Computed values

cubic perovskite calcium manganite, 7.5 GPa by mBJ -> total magnetic moment per atom 0.00 μB/atom
manganese gallium nitride (Pm-3m) by DFT (PBEsol) -> total magnetic moment per atom 0.58 μB/atom